Simulation summary

## Fe2Sn(PO4)3 (R-3c)
HSE06 results
calculated smallest direct gap: 1.39 eV
calculated electronic band gap E_g with SOC included: 1.18 eV

## Ca2YBiO6 (R3)
HSE06 results
calculated smallest direct gap: 3.96 eV
calculated electronic band gap E_g with SOC included: 3.84 eV
calculated direct gap E_g,dir with spin-orbit coupling included: 3.98 eV

## C12H11CdN9O3 (C2)
HSE06 results
calculated smallest direct gap: 3.92 eV
calculated electronic band gap E_g with SOC included: 3.86 eV

## U₂La₅S₁₂ (C2/m, no. 12)
HSE06 results
calculated smallest direct gap: 0.18 eV

## Cs2Mg2InCl7 (I4/mmm)
HSE06 results
calculated smallest direct gap: 5.23 eV
calculated electronic band gap E_g with SOC included: 5.05 eV

## post-perovskite aluminum(III) oxide
r2SCAN results
calculated smallest direct gap: 5.58 eV
experiment: Al2O3 (α, R-3c): band gap 8.8 eV (300 K)

## Al₂TeSeCl₂ (Cm, no. 8)
HSE06 results
calculated smallest direct gap: 3.28 eV
calculated electronic band gap E_g with SOC included: 3.15 eV
calculated direct gap E_g,dir with spin-orbit coupling included: 3.15 eV

## InNaF₃ (C2/m, no. 12)
HSE06 results
calculated smallest direct gap: 4.59 eV
calculated electronic band gap E_g with SOC included: 3.42 eV

## Ta₂UOS₆Cl₆ (P1̄, no. 2)
r2SCAN+rVV10 results
calculated smallest direct gap: 0.86 eV
calculated electronic band gap E_g with SOC included: 0.73 eV

## Ba₂VB₂O₆ (C2/m, no. 12)
HSE06 results
calculated smallest direct gap: 3.83 eV

## Ru-1212 (RuCu₂EuSr₂O₈) (P4/mmm, no. 123)
HSE06 results
calculated smallest direct gap: 1.65 eV

## BaCa6O(PO4)4 (R-3m)
GW (G0W0@r2SCAN) results
calculated smallest direct gap: 7.22 eV
QP renormalization factor Z_VBM: 0.78
quasiparticle renormalization factor Z at the CBM: 0.87
calculated electronic band gap E_g with SOC included: 7.21 eV
calculated direct gap E_g,dir with spin-orbit coupling included: 7.21 eV

## SrPdO3 (Pnma)
r2SCAN results
calculated smallest direct gap: 0.41 eV

## CaTeF6 (Fm-3m)
r2SCAN results
calculated smallest direct gap: 4.87 eV
calculated electronic band gap E_g with SOC included: 4.52 eV

## Ta₉Pb₁₂O₂₀F₂₉ (I4/m, no. 87)
HSE06 results
calculated smallest direct gap: 4.59 eV
calculated electronic band gap E_g with SOC included: 3.95 eV
calculated direct gap E_g,dir with spin-orbit coupling included: 4.49 eV

## SrGeF₄ (P4/nmm, no. 129)
HSE06 results
calculated smallest direct gap: 5.32 eV
calculated electronic band gap E_g with SOC included: 5.31 eV

## YIn5I8 (C2)
r2SCAN+rVV10 results
calculated smallest direct gap: 2.32 eV
calculated electronic band gap E_g with SOC included: 2.18 eV

## C17H20N2 (P21)
HSE06 results
calculated smallest direct gap: 3.53 eV
calculated electronic band gap E_g with SOC included: 3.49 eV

## VZnO₃ (P1̄, no. 2)
HSE06 results
calculated smallest direct gap: 3.12 eV

## VY₃Li₄O₈ (C2, no. 5)
HSE06 results
calculated smallest direct gap: 3.30 eV

## CdKCsF₄ (I4mm, no. 107)
HSE06 results
calculated smallest direct gap: 6.92 eV
calculated electronic band gap E_g with SOC included: 6.00 eV

## TaTiBiO₆ (P3̄1c, no. 163)
HSE06 results
calculated smallest direct gap: 3.29 eV
calculated electronic band gap E_g with SOC included: 2.57 eV
calculated direct gap E_g,dir with spin-orbit coupling included: 2.74 eV

## SnCaSr₂Te₄ (P2/m, no. 10)
HSE06 results
calculated smallest direct gap: 2.32 eV
calculated electronic band gap E_g with SOC included: 2.19 eV
calculated direct gap E_g,dir with spin-orbit coupling included: 2.20 eV

## C₁₃H₁₆FNO (P2₁, no. 4)
HSE06 results
calculated smallest direct gap: 4.78 eV
calculated electronic band gap E_g with SOC included: 4.78 eV